First-principles data

Formula & Case & Functional & Remark & Bond length Mo-H [Å] & Shortest bond length Mo-Mo [Å] & Longest bond length Mo-Mo [Å] & Bond length Mo-O (to the adsorbate) [Å] \\
\hline
adsorbate-free Mo (110) facet & surface Mo atom (bonded to H and 10 Mo, and to O of the adsorbate; 0.1 Å above the adsorbate-free surface's top heavy atom) beside reacted H2O (split into OH (on Mo) and H (on Mo)), coverage 0.89 per nm² & r2SCAN+rVV10 & other products may be lower & 1.92 & 2.69 & 3.15 & 2.23 \\